Calculated properties

Crystal & Space group & experiment & Theory & Calculated band-gap energy [eV] \\
\hline
NbO$_2$Cl & Ama2, No. 40 & - & optB86b-vdW & 2.2 \\
AlCu & Pm$\bar{3}$m, No. 221 & AlCu (body-centered orthorhombic): band gap 0 eV (metallic, no gap) & r²SCAN & 0.0 \\
GaPH$_2$Br$_2$ & C222$_1$, No. 20 & - & r²SCAN & 3.8 \\
chalcopyrite GaCuS$_2$ & - & band gap 2.4 eV (chalcopyrite, direct) & DD-r²SCANH with spin-orbit coupling & 2.2 \\